First-principles data

ZrAuIn (P63mc), (11-20) surface, 4.6 Å film / DFT (LDA) / DOS within ~0.2 eV of EF: 1.130 states/eV per atom
GaTi2 (I4/mmm, No. 139), tungsten atom occupying a titanium lattice site (W_Ti), 1 in 18 / BEEF-vdW / DOS within ~0.4 eV of EF: 0.923 states/eV per atom
Ag2Cu7 (Immm), (110) surface, 8.4 Å film / DFT-r2SCAN / DOS within ~0.2 eV of EF: 0.281 states/eV per atom
Al3PAs2 (Imm2, No. 44), (010) facet, 11.9 Å film / DFT-r2SCAN / ionization potential: 5.7 eV
ZrYB4 (P6/mmm, No. 191) / PET-MAD-S 1.6 (machine-learned potential) / polycrystalline shear modulus in the Voigt-Reuss-Hill approximation: 156.9 GPa / Young's modulus E in the Hill approximation: 349.2 GPa / elastic constant C11: 360.5 GPa / elastic constant C12: 17.94 GPa / elastic constant C13: 73.06 GPa / elastic constant C33: 304.6 GPa
CsCl-type GaRh, (110) facet, 6.4 Å film / MACE-MPA-0 (machine-learned potential) / surface energy γ: 1.2 J/m²
2H-WSe2 (P63/mmc), Li substituting for W, 1 in 18 / DSH (remark: doubtful) / total magnetization of the cell: 1 μB
AgMgF4 (P2_1/c, No. 14), neutral silver vacancy (V_Ag), 24-atom cell / DFT-HSE06 / DOS within ~0.4 eV of EF: 0.124 states/eV per atom
GaO (gallium monoxide), (110) thin film, about 9 Å thick / DFT-HSE06 (remark: doubtful: a missing or small moment may come from starting with too little spin, or none) / theoretical band-gap energy: 0.0 eV
Hf3ZrPd2 (P4mm), neutral Zr-on-Hf antisite (next to 5 Hf, 4 Pd and 4 Zr), 24-atom cell / LAK / DOS within ~0.4 eV of EF: 0.622 states/eV per atom
TiSnPtS6 (Cm) / HSEsol (remark: doubtful) / hole conductivity effective mass (directional harmonic mean): 0.544 m0
La2Pt3InGa4 (C222) / optB86b-vdW / DOS within ~0.4 eV of EF: 0.572 states/eV per atom